Calculated properties

- BiSb3Te6, sheet: HSE06@PBE electron affinity (EA) 4.1 eV
- InGaN2 (P3m1), neutral Ga(i) defect, supercell size: 36 atoms: PBEsol max. displacement of host atoms 0.222 angstrom